In experiments on TlInTe2 (I4/mcm), the band gap is 0.86 eV (indirect).
Q: What does HSE06 give for TlSe-type thallium indium telluride?
A: The calculated E<sub>g</sub>^dir is 1.09 eV and the bandgap calculated with spin–orbit coupling (SOC) is 0.86 eV.

Task: estimate the HSE06 result for InGa2As3 in Cc.
Answer: calculated E<sub>g</sub>^dir 1.00 eV and bandgap calculated with spin–orbit coupling (SOC) 0.88 eV

Q: What does HSE06 give for Mg<sub>2</sub>CdSe<sub>3</sub> in Cc, No. 9?
A: The calculated E<sub>g</sub>^dir is 2.89 eV.

Q: What does HSE06 give for BaPbO<sub>3</sub> (barium lead oxide) in Imma, No. 74?
A: The calculated E<sub>g</sub>^dir is 0.50 eV.

Task: estimate the HSE06 result for MgH2 in Pbca.
Answer: calculated E<sub>g</sub>^dir 2.98 eV

Q: What does r2SCAN+rVV10 give for Zn<sub>5</sub>SeS<sub>4</sub> in R3m, No. 160?
A: The calculated E<sub>g</sub>^dir is 2.15 eV.

Q: What does HSE06 give for NaLa(CO<sub>3</sub>)<sub>2</sub> in Pmc2<sub>1</sub>, No. 26?
A: The calculated E<sub>g</sub>^dir is 5.74 eV, the bandgap calculated with spin–orbit coupling (SOC) is 5.74 eV, the mass density is 3.59 g/cm^3 and the energy relative to the most stable decomposition products is 25 meV/atom.

Task: estimate the HSE06 result for Ag<sub>2</sub>CdGeTe<sub>2</sub>Se<sub>2</sub> in C2, No. 5.
Answer: calculated E<sub>g</sub>^dir 0.80 eV